compound & symmetry & case & functional & remark & result \\
\hline
Ba₄N₂ClI & C2/m, no. 12 & - & DFT (r2SCAN) & doubtful & hole eff. mass (directional harmonic avg.) 1.697 m_e \\
CuTa₂O₆ & Imm2, no. 44 & - & DFT (PBEsol) & - & hole eff. mass (directional harmonic avg.) 2.055 m_e; Voigt–Reuss–Hill shear modulus 87.83 GPa; aggregate Young's modulus Y (VRH) 224.6 GPa; highest spin moment of any atom 0.577 μ_B; Poisson's ratio (Voigt–Reuss–Hill average) 0.279; polycrystalline longitudinal elastic wave velocity vl 5.977 km/s \\
Na₂Li₂MgZnTe₄ & Cm, no. 8 & - & mBJ & - & hole eff. mass (directional harmonic avg.) 0.746 m_e \\
MgHgGa₂Al₂S₆Se₂ & P1, no. 1 & - & WC & doubtful & hole eff. mass (directional harmonic avg.) 0.529 m_e \\
FeSeS & P2₁/c, no. 14 & - & TASK & - & hole eff. mass (directional harmonic avg.) 0.762 m_e \\
Al₅InGa₂Te₂Se₆ & Pm, no. 6 & - & r2SCAN+D3(BJ) & - & hole eff. mass (directional harmonic avg.) 0.338 m_e \\
Cd₄TeS₂Se & Cm, no. 8 & - & DFT (r2SCAN) & - & hole eff. mass (directional harmonic avg.) 0.322 m_e; Cd₄S₃Se–Cd₄Te₃Se mixing energy (Cm endmembers as reference) 21.82 meV per atom \\
HfPt₂S₆ & R3̄, no. 148 & 2D sheet, 2-layer-thick film & r2SCAN+D3(BJ) & - & hole eff. mass (directional harmonic avg.) 1.028 m_e \\
trigonal K₂SiH₆ & - & - & DFT (LDA) & - & hole eff. mass (directional harmonic avg.) 0.850 m_e \\
Ag₃PO₃ & R3c, no. 161 & - & WC & - & hole eff. mass (directional harmonic avg.) 0.621 m_e \\
CsRbNa₂Cu₂P₂ & Pm, no. 6 & - & DFT (LDA) & - & hole eff. mass (directional harmonic avg.) 1.578 m_e \\
MgPb3S4 & R-3m & - & DFT (LDA) & doubtful: the gap is so narrow that the bands may be inverted & hole eff. mass (directional harmonic avg.) 0.170 m_e \\
Sr4SbTe2Cl & I4/mmm & - & mBEEF & - & hole eff. mass (directional harmonic avg.) 0.554 m_e \\
TlNO₂ & P3₁21, no. 152 & - & vdW-DF & doubtful & hole eff. mass (directional harmonic avg.) 7.090 m_e \\
Ba₂PI & R3̄m, no. 166 & - & DFT (PBEsol) & - & hole eff. mass (directional harmonic avg.) 1.234 m_e; Voigt–Reuss–Hill shear modulus 15.34 GPa; aggregate Young's modulus Y (VRH) 39.06 GPa; C11 51.81 GPa; C12 16.71 GPa \\
Cs₂Pt₃Te₄ & Fmmm, no. 69 & - & DFT (PBEsol) & - & hole eff. mass (directional harmonic avg.) 0.494 m_e; Voigt–Reuss–Hill shear modulus 7.08 GPa; aggregate Young's modulus Y (VRH) 18.82 GPa; Poisson's ratio (Voigt–Reuss–Hill average) 0.330; polycrystalline longitudinal elastic wave velocity vl 1.911 km/s \\